r2SCAN gives the (010) surface of GeMo2O8 (P2/c) an ionisation energy of 8.90 eV.

HSE06 gives YGa<sub>3</sub>N<sub>4</sub> (No. 8) (temperature: 300) a lattice thermal conductivity along the most conductive direction at 300 K from the Boltzmann transport equation with HSE06 of 37.27 W/(m·K), a directionally averaged lattice thermal conductivity κ<sub>L</sub> of the isotopically pure crystal at 300 K from the HSE06 phonon BTE of 26.65 W/(m·K), a 4-phonon scattering normalised by total scattering for heat-transporting modes at 300 K (phonon Boltzmann equation, HSE06 hybrid DFT) of 3.0 %, a Λ<sub>50</sub> at 300 K (phonon BTE, HSE06) of 61.1 nm, a lattice thermal conductivity κ<sub>a</sub> at 300 K (Boltzmann transport, HSE06 hybrid functional) of 22.92 W/(m·K) and a phononic thermal conductivity κ<sub>ph</sub> parallel to the crystallographic b axis at 300 K from the BTE at the HSE06 level of 37.27 W/(m·K).

r2SCAN gives the CaMg<sub>8</sub> (301) surface (No. 139) an electron work function of 3.62 eV.

PBE0 gives β-aluminium titanate a formation energy of -3.17 eV/atom. Experimentally, Al2TiO5 (Cmcm) has a formation enthalpy of -629.9 kcal/mol (298 K).

r2SCAN predicts that Ag<sub>2</sub>MgGeO<sub>4</sub> (No. 7) (temperature: 300) has a c-axis lattice thermal conductivity at 300 K from the Boltzmann transport equation with r2SCAN of 0.82 W/(m·K).

r²SCAN+rVV10 predicts that Bi4Te5S (Cm) has a calculated density of 7.41 g/cm3 and an E<sub>coh</sub> of 2.83 eV/atom.

r²SCANh predicts that BaCd(CO<sub>3</sub>)<sub>2</sub> (No. 148) has a calculated E<sub>gap</sub> of 5.18 eV.

r2SCAN gives the Sc<sub>3</sub>GeSe<sub>2</sub> (001) surface (No. 71) a surface energy per unit area of 0.87 J/m^2.